B2GP-PLYP-D3(BJ)//ωB97X-D3(BJ) run on gas-phase ion-pair formation e⁻ + AlMe3(PH3) → AlMe2(PH3)⁺ + CH3⁻ + e⁻ (remark: not checked against measurements) finished: thermochemical threshold energy at 0 K = 8.69 eV
RPBE//rev-vdW-DF2 run on reaction Al(acac)(CH3)* → Al(acac)* + CH3* on Al/Ni-terminated NiAl(110), acac: acetylacetonate finished: activation barrier from the adsorbed reactant = 0.96 eV
ωB97M-V/SMD//B3LYP-D4 with 12 explicit outer waters plus a DLPNO-CCSD(T) correction found without them run on aqueous protolytic equilibrium [Ta(OH)3(H2O)3]²⁺ ⇄ [Ta(OH)4(H2O)2]⁺ + H⁺ (remark: the same calculation in ωB97M-V/SMD missed its lab check; the method's mean absolute error on like measurements is 1.9 log units) finished: pKa at 25 °C = 0.3
ωB97M-V/SMD//B3LYP-D4 with no outer waters run on aqueous [Fe(NO3)(H2O)5]⁺, octahedral, quintet, ligand bound by 1 O; ligand, in any protonation state: nitrate finished: intrinsic atomic orbital charge on Fe = 1.44 e, intrinsic atomic orbital charge on the NO3 ligand = -0.84 e, mean intrinsic atomic orbital charge per water ligand = 0.08 e, intrinsic atomic orbital charge on the most positive H = 0.438 e, spin population on Fe = 3.79